PBEsol predicts that V$_{Ti}^{×}$ in tetragonal TiWRu$_{3}$Co$_{3}$ in P4mm (32-atom supercell, referenced to the pure elements) has a formation enthalpy of 4.3 eV.
PBEsol gives a neutral B interstitial in EuRu2P2 in I4/mmm (25-atom cell, from the pure elements) a formation enthalpy of 2.4 eV.